DFT results

According to r2SCAN meta-GGA, a Zn atom (bonded to 3 O and 1 H; to 4 O without the defect; 1.92 Å from the defect) at an O vacancy holding one H (charge +1; as H on metal; the missing O was bonded to 1 Ga and 2 Zn; nearest metals Ga at 1.7 Å, Zn at 1.9 Å, Zn at 2.1 Å, Ga at 3.2 Å and Zn at 3.2 Å) in amorphous Ga-Zn mixed oxide with a molar Ga-to-Zn ratio of 1:5 (remark: such values missed their lab check; a learned potential made the glass) has a ⁶⁷Zn NMR quadrupolar coupling parameter C_Q of 33.9 MHz and a η (EFG) of 0.16.